Simulation summary

rev-vdW-DF2 run on hydroxylated rutile SnO2(110), with 4.7 terminal OH and 4.7 bridging OH per nm², ordered monolayer of the aminosilane C12H29NSi (O-H* + R-SiMe2(NMe2) → O-SiMe2R* + HNMe2, R = octyl), 3.11 molecules per nm², 2 per cell (remark: this kind of calculation missed its lab check; sensitive to the slab's thickness; such tilts were far too large) finished: mean tilt of the tails from the surface normal = 13 degrees
rev-vdW-DF2 run on wurtzite ZnO, clean (10-10) surface, ordered monolayer of the thiol C11H24OS (R-SH → RS* + H*, R = 11-hydroxyundecyl, H* on a surface anion), 3.98 molecules per nm², 2 per cell (remark: this kind of calculation missed its lab check; such tilts were far too large) finished: mean tilt of the tails from the surface normal = 47 degrees